First-principles data

Crystal	Case	Theory	Remark	Core-level In 3d binding-energy shift (relative to its element's mean in the defect-free film) [eV]
a-InGaZnO4 (cooling rate 270 K/ps)	In atom (neighbours O at 2.10, 2.13, 2.14, 2.15 and 2.17 Å; nearest metal In at 3.19 Å), defect-free, quenched sample 1	r2SCAN ΔSCF	not checked against measurements; a learned potential made the glass	-0.02